First-principles data

Within DFT-HSE06, Li4La3SbO8 [I4mm, No. 107] (remark: doubtful: the cell and its end members may not have kept one structure) is found to have a mixing energy relative to LiLaO2 and LiSbO2 in the P4/nmm structure of 18.38 meV/atom.
Li2LaSbO4 [Imma, No. 74] was studied in DFT-r2SCAN (remark: doubtful: the cell and its end members may not have kept one structure), where its mixing energy relative to LiLaO2 and LiSbO2 in the P4/nmm structure equals 21.18 meV/atom.